First-principles data

With r2SCAN+rVV10, we obtain for the band of the C-H stretch of CH bonded to two C and Ru (5 modes per cell) at the reacting site after the step Si-H* + RuCp2 → Si-Ru(C5H5)* + CpH on Si(100)-(2×1), with one H on each dimer atom (1.2 nm² cell) (remark: the product may have lower forms) an intensity-weighted band centre (harmonic) of 3226 cm^-1, a ν_anh (Morse estimate) of 3100 cm^-1 and a ν̃_harm with H replaced by ²H of 2392 cm^-1.
Calculations on the band of the symmetric C-H stretch of CH3 bonded to N (2 modes per cell) at the reacting site after the step O-H* + O-Hf(NEtMe)3* → (O)2Hf(NEtMe)2* + HNEtMe (earlier: Hf(NEtMe)4 binds at O-H and loses NEtMe as HNEtMe) on SiO2 (amorphous, surface OH: 4.1 nm⁻²) (supercell cross-section 1.5 nm²) with PBEsol (remark: such values missed their lab check in r2SCAN+rVV10; one small patch, and a learned potential made the glass; the product may have lower forms) yield an intensity-weighted band centre (harmonic) of 2890 cm^-1.